DFT results

r²SCAN+rVV10 gives triclinic W8Sn8Se41 (space group P1, #1) (non-spin-polarized) a density of 6.69 g/cm³, a cohesive energy of 4.03 eV/atom and a states at Fermi level of 0.024 per eV per atom.
r²SCAN+rVV10 gives monoclinic NiMnTi2Si2 (space group P21/m, #11) a magnetic moment of 0.0 μB/atom.